DFT results

We ran HSE on Zn3Mn6O16 (space group P21) and found that its computed direct band gap is 1.48 eV.